Formula, Symmetry, Method, ΔEf [eV atom⁻¹]
BaLa3, No. 123, PET-MAD-S 1.6 (machine-learned potential), 0.07
RhAg4, No. 87, GGA-PBEsol, 0.16